Computed values

With ωB97X-D3(BJ), we obtain for gaseous Rh(C2H4)(CO)⁺ (singlet, cation of: carbonyl(ethylene)rhodium) (remark: a ground state's spin is unsure) a center-to-ligand d_min(Rh–C) of 1.820 angstrom, a maximum Rh–C distance (central atom to ligand) of 2.096 angstrom and a C-Rh-C2H4 angle of 90 degrees.
Calculations on a vanadium substitutional on B in h-boron nitride with r2SCAN+rVV10 yield a dNN(V–N) at q = -1 of 1.94 angstrom and a V off-site displacement, q = -1 of 1.24 angstrom.
Calculations on an H atom (neighbours Zn at 1.67 Å (which has 3 O), In at 1.84 Å (5 O); nearest O at 2.46 and 2.65 Å) at an O vacancy holding one H (charge -1; as H on metal; the missing O was bonded to 1 In and 3 Zn; nearest metals Zn at 1.6 Å, Zn at 1.8 Å, In at 2.0 Å, Zn at 2.2 Å and Zn at 3.1 Å) in non-crystalline In–Ga–Zn oxide with [In]:[Ga]:[Zn] = 5:1:6 with DFT (r2SCAN) (remark: such values missed their lab check, which had only other elements; a learned potential made the glass; it may ionize in a larger cell; metals trap two of the electrons, and in HSE06 such forms are almost never as stable as charge +1) yield a nuclear quadrupole coupling constant C_Q of ²H of 0.076 MHz and an EFG asymmetry parameter η of 0.22.
With DFT (r2SCAN), we obtain for a Zn atom (neighbours O at 1.97, 2.05, 2.14, 2.17 and 2.17 Å; nearest metal Zn at 2.78 Å) in amorphous InZnO_x (In/Zn = 1/3) (defect-free, quenched sample 1) (remark: not checked against measurements; a learned potential made the glass) an initial-state Zn 1s binding energy relative to the average for zinc in the defect-free film of -0.16 eV.
With HSE06-D3//r2SCAN+rVV10, we obtain for O2 adsorbed on the α-quartz SiO2 (0001) surface (9.7 geminal silanols nm⁻²) (coverage 0.70 per nm², intact) (remark: the same calculation in r2SCAN+rVV10 missed its lab check) a ΔE_ads (negative means binding) of -0.09 eV.
Calculations on the reaction cyclo[CCHCHCHCHCHCHCH]* → CHCHCHCHCCHCHCH* on Al-terminated θ-CuAl2(001) with harmonic transition-state theory on RPBE//rev-vdW-DF2 (remark: the surface itself rearranges) yield a log₁₀ of the forward rate constant kf (s⁻¹) at 200 °C of -1.1, a log₁₀ of the forward rate constant kf (s⁻¹) at 300 °C of 1.3, a log₁₀ of the forward rate constant kf (s⁻¹) at 400 °C of 3.0 and a log10 of the reverse rate coefficient in s⁻¹ at 300 °C of -1.5.
With ωB97X-D3(BJ), we obtain for gaseous AsH2(CF3) (name: (trifluoromethyl)arsine) a q_Hirshfeld(As) of 0.14 e, a Hirshfeld charge q(H) per atom of 0.00 e and a trifluoromethyl group charge (Hirshfeld) of -0.13 e.
With RPBE-D3//r2SCAN+rVV10, we obtain for O2 adsorbed on bare bixbyite In2O3(111) (coverage 0.56 per nm², intact) (remark: not checked against measurements) a ΔE_ads (negative means binding) of -0.14 eV.
Calculations on 1.5×10²¹ cm⁻³ N-doped Si3Ge (P-4m2 host, Ge-site dopant fraction 12.5%) (ordered alloy, periodic array of neutral dopants, at the undoped r2SCAN lattice, site symmetry m, no spin-orbit coupling) with DFT (r2SCAN) (remark: not checked against measurements; another form is close in energy, and other methods may prefer it; the conduction band edge is ill-defined) yield a shift on doping of the fourth-lowest level into which the conduction band edge splits (majority spin) of 0.787 eV and a spectral weight of the fourth-lowest level into which the conduction band edge splits (majority spin) of 18 %.
With transition-state theory on ωB97M-V//r2SCAN+rVV10, we obtain for the reaction BuPO3H2 → PC4H10O3* + H* (BuPO3H2 = butylphosphonic acid) on amorphous HfO2 with 6.7 OH per nm² (1.19 nm² cell, gas at 10 Pa) (remark: r2SCAN+rVV10 missed its lab check on sticking probabilities; no saddle was found; one patch of a glass that a learned potential made; the product can fall back, so it assumes a further step that takes 1 s) a log10(net TOF / s⁻¹) at 150 °C, without competing reactions of 4.3, a log10(net TOF / s⁻¹) at 250 °C, without competing reactions of 4.2, a log10(net TOF / s⁻¹) at 350 °C, without competing reactions of 1.4 and a log10(net TOF / s⁻¹) at 450 °C, without competing reactions of -1.3.
With r2SCAN+rVV10, we obtain for Br2 on Si(100)-(2×1) where every dimer carries one OH on one atom and one H on the other, the OH always on the same side of the row (coverage 0.85 per nm², intact) (remark: at best metastable, as a reacted form is lower in r2SCAN+rVV10) an E_def(surface) of 0.05 eV, an adsorbate deformation energy of 0.02 eV, an adsorbate-surface interaction energy E_int at the adsorbed geometry of -0.57 eV, an E_ads,nl (nonlocal dispersion part of the adsorption energy) of -0.16 eV, a change in zero-point energy upon adsorption of 0.01 eV and a largest harmonic wavenumber of the adsorbed species of 283 cm⁻¹.
Calculations on an adlayer of atomic Cl on Al/Sc-terminated Al3Sc(111) (1.16 nm² cell) with optB88-vdW//rev-vdW-DF2 (remark: not checked against measurements; the surface itself rearranges) yield an adsorbate formation energy averaged over the layer, 11.2 nm⁻², with the chemical potential set by Cl2(g) of -2.16 eV.